Computed values

Task: estimate the WC result for an ultrathin sheet of MoSSe (biaxially strained in plane by +3%).
Answer: E_strained − E_unstrained 23.97 meV per atom and mean normal membrane stress (tension positive) 4.190 N/m

Task: estimate the CHGNet 0.3.0 (machine-learned potential) result for Ti5CN4 (space group #87) (under biaxial strain of +0.8% in the (001) plane).
Answer: E_strained − E_unstrained 1.512 meV per atom and average in-plane stress (tensile positive) 3.088 GPa

Task: estimate the DFT (PBEsol) result for Ni3Cu2Al5 (space group P4/mmm) (-1.5% uniaxial strain along [110]) (remark: doubtful).
Answer: E_strained − E_unstrained 1.603 meV per atom

Task: estimate the MACE-MPA-0+D3(BJ) (machine-learned potential) result for the barium strontium titanium oxide BaSrTi2O6 (space group #225) (under biaxial strain of +3% in the (001) plane).
Answer: E_strained − E_unstrained 22.29 meV per atom and average in-plane stress (tensile positive) 9.000 GPa

Q: What does PET-MAD-S 1.6+D3(BJ) (machine-learned potential) give for the indium aluminum phosphide In5AlP6 (space group #6) (under biaxial strain of +2% in the (001) plane)?
A: The E_strained − E_unstrained is 8.507 meV per atom and the average in-plane stress (tensile positive) is 2.726 GPa.

Task: estimate the r2SCAN meta-GGA result for In6PNAs2Sb2 (space group #8) (shear strain of +1.2% between the [100] and [010] directions).
Answer: E_strained − E_unstrained 0.437 meV per atom and shear stress τ 0.423 GPa

Task: estimate the MACE-MPA-0 (machine-learned potential) result for the tungsten molybdenum nitride WMoN2 (space group #9) (under biaxial strain of +1.5% in the (010) plane) (remark: doubtful).
Answer: E_strained − E_unstrained 11.46 meV per atom and average in-plane stress (tensile positive) 12.07 GPa

Task: estimate the SevenNet-0 (machine-learned potential) result for the thorium iridium silicide ThIr2Si2 (space group #129) (+3% biaxial strain parallel to (001), zero out-of-plane strain).
Answer: E_strained − E_unstrained 32.01 meV per atom and average in-plane stress (tensile positive) 8.738 GPa